## ordered InAs0.25P0.25Sb0.5 [I-4], +1% uniaxial strain along [001]
r²SCAN results
mean transverse strain: -0.345 %